Calculated properties

According to r²SCAN+D3(BJ)-ATM, the (001) face of Mg2GeO4 [Fddd] (5.4 Å thick film) has an electron affinity of 3.33 eV.
According to r2SCAN meta-GGA, the (100) face of ordered Cd0.25Zn0.75O [I-42m] (7.0 Å thick film) has an electron affinity of 5.92 eV.
According to optB86b-vdW, the (110) face of CaInBr3 [Cmcm] (8.0 Å thick film) has an electron affinity of 3.12 eV.
At the HSE06 hybrid DFT level, the (100) face of Rb2MgHF3 [Immm] (8.1 Å thick film) shows an electron affinity of 0.59 eV.